{"compound": "LiTaOCl4", "space_group": "C2/m", "method": "r²SCAN+rVV10", "theoretical VBM–CBM gap [eV]": 3.02}